{"compound": "Zr₄Os₂N", "space_group": "Fd3̄m, no. 227", "method": "r2SCAN, from the Fermi surface", "mean plasma frequency [eV]": 1.62}
{"compound": "SrPt₂As₂", "space_group": "P2₁/c, no. 14", "method": "r2SCAN+rVV10, from the Fermi surface", "mean plasma frequency [eV]": 2.99}
{"compound": "Sn₅SbTe₄", "space_group": "I4/m, no. 87", "method": "r2SCAN+rVV10, from the Fermi surface", "mean plasma frequency [eV]": 3.91}
{"compound": "AgBi₃", "space_group": "Imm2, no. 44", "method": "r2SCAN, from the Fermi surface", "mean plasma frequency [eV]": 5.85}
{"compound": "ScTiN₂", "space_group": "R3̄m, no. 166", "method": "r2SCAN, from the Fermi surface", "mean plasma frequency [eV]": 5.69}
{"compound": "Sb3Te2", "space_group": "R-3m", "method": "r2SCAN+rVV10, from the Fermi surface", "mean plasma frequency [eV]": 6.51}
{"compound": "Nb₆Mo₅Pt", "space_group": "Immm, no. 71", "method": "r2SCAN, from the Fermi surface", "mean plasma frequency [eV]": 4.55}
{"compound": "D023 HfAl3", "space_group": "I4/mmm", "method": "r2SCAN, from the Fermi surface", "mean plasma frequency [eV]": 4.66}
{"compound": "SrRhBi", "space_group": "Pnma, no. 62", "method": "r2SCAN, from the Fermi surface", "mean plasma frequency [eV]": 3.16}
{"compound": "ScHfRh₂", "space_group": "Fm3̄m, no. 225", "method": "r2SCAN, from the Fermi surface", "mean plasma frequency [eV]": 5.86}
{"compound": "kravtsovite (PdAg₂S)", "method": "r2SCAN, from the Fermi surface", "mean plasma frequency [eV]": 2.15}
{"compound": "Zr4CuAl", "space_group": "I422", "method": "r2SCAN, from the Fermi surface", "mean plasma frequency [eV]": 2.22}
{"compound": "Sr2Au3Sb", "space_group": "Fmmm", "method": "r2SCAN, from the Fermi surface", "mean plasma frequency [eV]": 3.19}
{"compound": "Ti₅ZnGa₃", "space_group": "P6₃/mcm, no. 193", "method": "r2SCAN, from the Fermi surface", "mean plasma frequency [eV]": 1.98}
{"compound": "Bi2Te3-type In2Te3", "space_group": "R-3m", "method": "r2SCAN, from the Fermi surface", "mean plasma frequency [eV]": 2.81}
{"compound": "Ge₂Se₃", "space_group": "R3̄m, no. 166", "method": "r2SCAN, from the Fermi surface", "mean plasma frequency [eV]": 3.96}